Calculated properties

In-Ga-Zn oxide (amorphous, 2:1:2 metal atomic ratio), O atom (bonded to 2 In and 1 Zn; to 2 In, 1 Ga and 1 Zn without the defect; 2.26 Å from the defect) at an O vacancy (charge +2; the missing O was bonded to 3 In; nearest metals In at 2.3 Å, In at 2.4 Å, In at 2.5 Å, Zn at 3.2 Å and In at 3.4 Å) by LAK on r2SCAN geometries (remark: such values missed their lab check; a learned potential made the glass; includes a lasting rearrangement of the glass) => quadrupole coupling C_Q of ¹⁷O 5.22 MHz
zircon-type HfSiO₄, Mn on the Si site by DD-RSH-CAM (remark: less sure for a partly filled d or f shell; the carriers may be the host's own; a charge may not be stable; this method missed its lab check) => transition level above valence band (+3/+1) 0.69 eV, transition level below conduction band (+3/+1) 8.21 eV
elementary step Rh(CH₂CHCH₂)(CO)₂* → Rh(CH₂CHCH)(CO)₂* + H* on RhAl(110) (Al/Rh termination, Rh precoverage 15.8 nm⁻²), in-plane cell area 1.01 nm² by optB88-vdW//rev-vdW-DF2 (remark: the same calculation in rev-vdW-DF2 missed its lab check on clean surfaces' barriers) => energy of the transition state relative to the gas-phase reactant -3.32 eV, energy of the transition state less that on the clean surface, both relative to the gas -1.62 eV
RuSi (space group Pm3̄m), dissolved Mo, Δμ_i ≤ 0 and vacancy E_f ≥ 0 as the only bounds on the rich limits, no limits from other compounds by r2SCAN meta-GGA (remark: this method missed its lab check; may not be converged with the cell's size; this route is in doubt) => equilibrium activation energy of diffusion by Ru vacancies, from its most stable site (Ru-rich) 4.74 eV, equilibrium activation energy of diffusion by Ru vacancies, from its most stable site (Si-rich) 4.47 eV
SiO₂(101) (α-cristobalite), 4.9 nm⁻² single silanols + 2.5 nm⁻² added HF, one impact of a neutral 50 eV Ar atom, 0 K slab, normal-incidence trajectory whose line lies 1.30 Å from O 1.1 Å under the top and 0.26 Å from Si 2.1 Å under the top by PBEsol on r2SCAN geometries (remark: not checked against measurements; a longer run might end differently; one trajectory, not a mean) => lasting energy change (of the relaxed slab and whatever left it, at rest, over the untouched slab and the free projectile) 4.31 eV
Sr,Nb-codoped polar orthorhombic ZrO₂ (Pca2₁) with 6.25% Sr and 12.5% Nb on the cation sites, no applied stress, Zr₂₆Nb₄Sr₂O₆₄ quasirandom supercell (one configuration), homogeneous reversal via polar-spacer layer interchange by r2SCAN+rVV10 (remark: not checked against measurements) => switching barrier 29.9 meV per formula unit, energy of the reversed state relative to the start, with the dopants left in place 5.1 meV per formula unit, spontaneous polarization (half the charge switched along c) 49.0 μC/cm²
Ni (space group Fm-3m), in tension along [100], other stresses relaxed by DFT (PBEsol) (remark: past the first instability in PBEsol) => magnetic moment (per 1-atom cell, at 30% tensile strain) 0.58 μB, magnetic moment (per 1-atom cell, at 32.5% tensile strain) 0.58 μB, magnetic moment (per 1-atom cell, at 35% tensile strain) 0.59 μB, magnetic moment (per 1-atom cell, at 37.5% tensile strain) 0.59 μB, magnetic moment (per 1-atom cell, at 40% tensile strain) 0.60 μB, magnetic moment (per 1-atom cell, at 42.5% tensile strain) 0.60 μB
gas-phase dissociative electron attachment e⁻ + SeMe(OSiMe3) → SeMe⁻ + OSiMe3 by PBE0-D3(BJ)//ωB97X-D3(BJ) (remark: not checked against measurements) => thermochemical threshold energy at 0 K 1.06 eV
amorphous GaZnO_x (Ga/Zn = 1/1), O atom (bonded to 2 Ga and 1 Zn; 3.19 Å from the defect) at interstitial H (charge -1; as a hydroxyl; nearest metals Zn at 2.4 Å, Zn at 2.4 Å, Zn at 2.5 Å, Zn at 2.6 Å and Ga at 2.7 Å) by LAK on r2SCAN geometries (remark: such values missed their lab check; a learned potential made the glass; metals trap two of the electrons; includes a lasting rearrangement of the glass) => quadrupole coupling C_Q of ¹⁷O 5.92 MHz
the reaction Al(Me-amd)(CH3)2* → Al(CH3)2* + Me-amd* on Al/Ru-terminated RuAl(110), Me-amd: N,N'-dimethylacetamidinate by RPBE//rev-vdW-DF2 (remark: further bonds break past the saddle) => activation barrier from the adsorbed reactant 0.04 eV, energy of the transition state relative to the gas-phase reactant 0.08 eV
GaN, complex of Li on the Ga site and Mn on the Ga site, lowest-energy configuration for each charge state by HSE06 hybrid DFT (remark: not checked against measurements) => change in formation energy at a hydrostatic volume change of -1.5% (charge -2, Fermi level at the valence band top) 60 meV, change in formation energy at a hydrostatic volume change of +1.5% (charge -2, Fermi level at the valence band top) -70 meV, change in formation energy at -2% biaxial strain in the (001) plane (charge -2, Fermi level at the valence band top) -7 meV, change in formation energy at +2% biaxial strain in the (001) plane (charge -2, Fermi level at the valence band top) -424 meV, change in formation energy at -1% strain under uniaxial stress along [100] in the most favourable orientation (charge -2, Fermi level at the valence band top) -75 meV, change in formation energy at +1% strain under uniaxial stress along [100] in the most favourable orientation (charge -2, Fermi level at the valence band top) -103 meV
bare Ru(0001), band of the in-plane vibration of H bonded to three Ru (the lower in wavenumber of 2 such; one mode per cell) at the reacting site before the step SiH3* → SiH2* + H* (earlier: SiH4 dissociates at its bond to H), 1.0 nm² cell by rev-vdW-DF2 (remark: such values missed their lab check in r2SCAN+rVV10; other bonds also changed, which the equation doesn't show) => harmonic wavenumber 669 cm-1
the reaction AlH3Cl* → AlH3* + Cl* on Al/Cu-terminated η2-CuAl(001) (axes b < c < a) by r2SCAN+rVV10//rev-vdW-DF2 (remark: this method puts whole depositions too far uphill) => reaction energy (each species adsorbed separately) 0.26 eV
InGaZnO₄ (space group P2/m), complex of Li on the Zn site and a Zn antisite on the Ga site, Ga and Zn ordered in rows, charge +1, spin 3/2, about C1 symmetry, nucleus: Ga with 5 O at 1.87 to 2.14 Å, 1.91 Å from the atom with the most spin by r2SCAN on HSE06 geometries (remark: the sign means little, as η is near 1) => quadrupole coupling eQVzz/h of ⁶⁹Ga -11.5 MHz
amorphous In-Ga-Zn oxide (In:Ga:Zn = 1:1:4), O atom (bonded to 2 In and 2 Zn; 2.98 Å from the defect) at an O vacancy holding two H (charge +2; as one H on metal and a hydroxyl; the missing O was bonded to 2 In and 2 Zn; nearest metals In at 1.9 Å, Zn at 2.1 Å, Zn at 2.2 Å, Ga at 3.1 Å and In at 3.2 Å) by r2SCAN meta-GGA (remark: not checked against measurements; a learned potential made the glass; without the cell's charged background, about 0.2 eV higher per unit of positive charge; with the core hole its sign may differ) => initial-state O 1s binding-energy shift (relative to its element's mean in the defect-free film) -0.34 eV, initial-state O 1s binding-energy shift (relative to the same atom without the defect) 0.00 eV
the product complex of the gas-phase abstraction Zn(C2H5)2 + NH2 → Zn(C2H4)(C2H5) + NH3, doublet by ωB97X-D3(BJ) => entropy at 298 K and 1 bar relative to the separated reactants -128.8 J/(mol K), Zn-N distance (additional bond between the two reactants) 2.24 Å, Zn-N Mayer bond order (additional bond between the two reactants) 0.27, total Hirshfeld charge on the first reactant's atoms -0.06 e, net spin population on the first reactant's atoms 0.99
O-vacancy defect near the Hf₀.₅Zr₀.₅O₂(100) (orthorhombic)/Al₂O₃ (amorphous) interface, 5.9 Å into the orthorhombic Hf0.5Zr0.5O2 from interface 1, total charge 0, reaction: among the atoms of the O vacancy + H2, a step that breaks Zr-H and Hf-H and forms Hf-H by RPBE (remark: one path at one site in one model; not checked against measurements) => energy of the final state relative to the neutral site alone and H2 in the gas -0.63 eV
a single Ti adatom at an A step (with a square microfacet) of Rh(111) by DFT (PBEsol) (remark: the same calculation in r2SCAN+rVV10 missed its lab check on metal adatoms) => adsorption energy at the step's foot, from the free atom (negative if bound) -7.995 eV
subsurface F interstitial in Cu(100), 6 F* per cell, areal density 10.2 nm⁻², weakest-binding one moved to its minimum-energy site 2.15–4.3 Å under the surface, other F* staying adsorbed by rev-vdW-DF2 (remark: a host atom moved far off its site; metastable, as a structure with a displaced host atom lies lower) => height of F above the clean surface's top atoms -2.50 Å, distance from F to the nearest Cu 1.98 Å, distance from F to the nearest other F of the layer 4.46 Å, Bader charge of F -0.75 e
the product complex of the gas-phase ligand exchange Cu(iPr-amd) + Al(C2H5)3 → Cu(C2H5) + Al(iPr-amd)(C2H5)2, singlet; iPr-amd: N,N'-diisopropylacetamidinate by ωB97X-D3(BJ) => Al-N distance (bond that the reaction forms) 1.92 Å, Al-N Mayer bond order (bond that the reaction forms) 1.39
monoclinic HfO₂, complex of Si on the Hf site and W on the Hf site, charge 0, spin 1, about C1 symmetry, nucleus: O with 1 W at 2.03 Å and 2 Hf at 2.05 to 2.14 Å, 2.03 Å from the atom with the most spin by r2SCAN on HSE06 geometries => quadrupole coupling eQVzz/h of ¹⁷O 1.98 MHz, net spin on the atom (in its Voronoi cell) 0.045 electrons
amorphous In-Ga-Zn oxide (In:Ga:Zn = 2:3:1), In atom (bonded to 5 O; 3.89 Å from the defect) at an O vacancy (charge 0; the missing O was bonded to 2 Ga and 1 Zn; nearest metals Ga at 1.6 Å, Ga at 1.7 Å, Zn at 2.7 Å, Ga at 3.4 Å and Zn at 3.5 Å) by LAK on r2SCAN geometries (remark: such values missed their lab check, which had only other elements; a learned potential made the glass; the sign means little, as η is near 1) => quadrupole coupling C_Q of ¹¹⁵In 112 MHz
wurtzite ZnO with In on 8.33% of the cation sites and compensating vacancies on 4.17% of the cation sites, stress-free, one quasi-random Zn42In4O48 cell, uniform polarization reversal through the layered hexagonal structure by r2SCAN+rVV10 (remark: this method missed its lab check; real films switch at far lower fields) => intrinsic coercive field from the path's steepest slope (forward) 11.6 MV/cm, intrinsic coercive field from the path's steepest slope (backward) 11.8 MV/cm
thermal ALD of Pt on Pt(111) from PtF6, then (CH3)3CNH2, doses: 10 Pa for 2 s then 100 Pa for 10 s, with 5 s purges by a mean-field microkinetic model on rev-vdW-DF2 (worse than guessing on published processes) (remark: this model missed its lab check; no growth of Pt; that may be false, as this functional puts deposition too far uphill) => net Pt growth per cycle (200 °C) 0.00 atoms/nm²
CdTe, Ti on the Cd site by DD-RSH-CAM (remark: this method missed its lab check on levels) => zero phonon line (electron capture at charge +1) 1.29 eV, relaxation energy (electron capture at charge +1) 0.25 eV, mean phonon energy (electron capture at charge +1) 18 meV, lower bound on the Huang Rhys factor (electron capture at charge +1) 14.5, classical barrier to nonradiative capture (electron capture at charge +1) 1.05 eV, emission peak if radiative (electron capture at charge +1) 1.03 eV
(101̄0) face of beta-Si₃N₄ carrying 4.5 NH₂ sites and 4.5 NH sites per nm², band of the antisymmetric N-H stretch of weakly hydrogen-bonded NH2 bonded to Si (one mode per cell) at the reacting site after the step N-H* + HfCl4 → N-HfCl3* + HCl, in-plane cell area of 1.3 nm² by DFT (PBEsol) (remark: not checked against measurements; the product may have lower forms; rough, from few k-points) => infrared intensity (per cell, summed over both in-plane directions) 210 km/mol
Sn_Ga-F complex near the a-HfO₂/a-InGaZnO₄ interface, 1.1 Å from interface 1 on the amorphous InGaZnO₄ side by r2SCAN meta-GGA (remark: one site in one model; a metastable level in HSE06; the glass itself may hold the carrier; the passivant doesn't stay bonded at the defect; includes a wider rearrangement of the stack; involves a charge at which the stack's own anions bond to each other; the same calculation in HSE06 missed its lab check) => transition level above valence band of amorphous InGaZnO4 (+2/+1) 0.70 eV
Si, complex of a substitutional Pt atom and a substitutional S atom, charge +1, spin 1/2, about C1 symmetry, nucleus: Si with 4 Si at 2.35 to 2.37 Å, 3.86 Å from the atom with the most spin, mean of 2 alike by PBEsol on HSE06 geometries => net spin on the atom (in its Voronoi cell) 0.033 electrons
hydrogenated amorphous silicon carbide (SiC:H) with 42% H (modelled as Si40C44H60), reaction Si-H + HBr → Si-Br + H2 of one molecule with one Si-H bond, at one 1.49 Å bond picked as typical, with the attacked Si bonded to 2 H and 2 C, and the leaving H to 1 Si, in the product by r2SCAN+rVV10 (remark: the glass is a bond-switching model) => distance from the attacked Si to the molecule's Br 2.24 Å
a-Ga₂O₃, Ga atom (bonded to 5 O at 1.83 to 2.25 Å), defect-free quenched configuration #5 by r2SCAN meta-GGA (remark: such values missed their lab check; a learned potential made the glass) => quadrupole coupling C_Q of ⁷¹Ga -19.6 MHz, field-gradient asymmetry η 0.25
Si₂CN₄ (space group Aea2), Zn on the Si site, chemical potentials referenced to the elemental phases by rev-vdW-DF2 with HSE06 band edges (remark: not checked against measurements) => formation energy with Fermi level in mid gap 3.56 eV, most stable charge with Fermi level in mid gap -2 e
amorphous In-Ga oxide (In:Ga = 1:2), O atom (bonded to 3 Ga; 3.78 Å from the defect) at an O vacancy holding one H (charge -1; as H on metal; the missing O was bonded to 3 Ga; nearest metals Ga at 1.6 Å, In at 2.2 Å, Ga at 2.3 Å, Ga at 2.9 Å and Ga at 3.4 Å) by LAK on r2SCAN geometries (remark: such values missed their lab check; a learned potential made the glass; metals trap two of the electrons, and in HSE06 such forms are almost never as stable as charge +1) => quadrupole coupling C_Q of ¹⁷O 5.51 MHz